Ca3IrGa3Ge2 in P-62m by r2SCAN meta-GGA => ε2^inter(3 eV) 12, ε2^inter(5 eV) 9.0
YZrGa3 in Cmcm by r2SCAN meta-GGA => ε2^inter(3 eV) 12, ε2^inter(5 eV) 10
SrCuGaAl in R3m by r2SCAN meta-GGA => ε2^inter(0.5 eV) 24, ε2^inter(0.75 eV) 15, ε2^inter(1 eV) 21, ε2^inter(1.25 eV) 34, ε2^inter(1.5 eV) 18, ε2^inter(2 eV) 11
TaPd5 in Cmmm by r2SCAN meta-GGA => ε2^inter(0.5 eV) 34, ε2^inter(0.75 eV) 33, ε2^inter(1 eV) 32, ε2^inter(1.25 eV) 32, ε2^inter(1.5 eV) 36, ε2^inter(2 eV) 36
Ba3Al2 in Cmmm by r2SCAN meta-GGA => ε2^inter(0.5 eV) 35, ε2^inter(0.75 eV) 27, ε2^inter(1 eV) 24, ε2^inter(1.25 eV) 18, ε2^inter(1.5 eV) 15, ε2^inter(2 eV) 10
Ca2Au15Bi2 in R-3m by r2SCAN meta-GGA => ε2^inter(0.5 eV) 107, ε2^inter(0.75 eV) 64, ε2^inter(1 eV) 46, ε2^inter(1.25 eV) 37, ε2^inter(1.5 eV) 26, ε2^inter(2 eV) 14
ZnGa8Al2 in C2/m by r2SCAN meta-GGA => ε2^inter(3 eV) 8.8, ε2^inter(5 eV) 1.7
Y4SiCBi in Cmcm by r2SCAN meta-GGA => ε2^inter(0.5 eV) 28, ε2^inter(0.75 eV) 21, ε2^inter(1 eV) 13, ε2^inter(1.25 eV) 11, ε2^inter(1.5 eV) 9.8, ε2^inter(2 eV) 12
Mg2NiIr in Fm-3m by r2SCAN meta-GGA => ε2^inter(0.5 eV) 41, ε2^inter(0.75 eV) 39, ε2^inter(1 eV) 33, ε2^inter(1.25 eV) 26, ε2^inter(1.5 eV) 21, ε2^inter(2 eV) 14
Sr2Zn5Si3 in P4mm by r2SCAN meta-GGA => ε2^inter(0.5 eV) 18, ε2^inter(0.75 eV) 12, ε2^inter(1 eV) 19, ε2^inter(1.25 eV) 16, ε2^inter(1.5 eV) 18, ε2^inter(2 eV) 19
Mo3PtB3 in Cmcm by r2SCAN meta-GGA => ε2^inter(3 eV) 19, ε2^inter(5 eV) 12
MgRhB in P6222 by r2SCAN meta-GGA => ε2^inter(0.5 eV) 43, ε2^inter(0.75 eV) 28, ε2^inter(1 eV) 18, ε2^inter(1.25 eV) 17, ε2^inter(1.5 eV) 25, ε2^inter(2 eV) 19
HfNi4Ga3 in P4/mmm by r2SCAN meta-GGA => ε2^inter(3 eV) 13, ε2^inter(5 eV) 11
CoSnSe3 in P21/m by r2SCAN+rVV10 => ε2^inter(0.5 eV) 9.6, ε2^inter(0.75 eV) 8.1, ε2^inter(1 eV) 16, ε2^inter(1.25 eV) 26, ε2^inter(1.5 eV) 19, ε2^inter(2 eV) 20
Li3Au5 in Cmmm by r2SCAN meta-GGA => ε2^inter(3 eV) 7.1, ε2^inter(5 eV) 4.3
CaY4Te5 in I4/m by r2SCAN+rVV10 => ε2^inter(3 eV) 1.9, ε2^inter(5 eV) 8.6
Hf3Zr7 in Immm by r2SCAN meta-GGA => ε2^inter(3 eV) 16, ε2^inter(5 eV) 7.6
SrNi2Ga2 in Fddd by r2SCAN meta-GGA => ε2^inter(3 eV) 6.9, ε2^inter(5 eV) 5.2
Y4MgRuCu2 in R-3m by r2SCAN meta-GGA => ε2^inter(3 eV) 9.9, ε2^inter(5 eV) 7.5
Ag5PdSe5 in C2/m by r2SCAN meta-GGA => ε2^inter(0.5 eV) 40, ε2^inter(0.75 eV) 30, ε2^inter(1 eV) 18, ε2^inter(1.25 eV) 15, ε2^inter(1.5 eV) 12, ε2^inter(2 eV) 9.4
VPdAu in I4mm by r2SCAN meta-GGA => ε2^inter(0.5 eV) 116, ε2^inter(0.75 eV) 61, ε2^inter(1 eV) 46, ε2^inter(1.25 eV) 41, ε2^inter(1.5 eV) 29, ε2^inter(2 eV) 19
LaAcTh2As4 in P2/m by r2SCAN+rVV10 => ε2^inter(3 eV) 7.4, ε2^inter(5 eV) 8.4
Hf4NbC5 in R-3m by r2SCAN meta-GGA => ε2^inter(3 eV) 11, ε2^inter(5 eV) 10
MgAgGa4 in P2/m by r2SCAN meta-GGA => ε2^inter(3 eV) 9.4, ε2^inter(5 eV) 2.2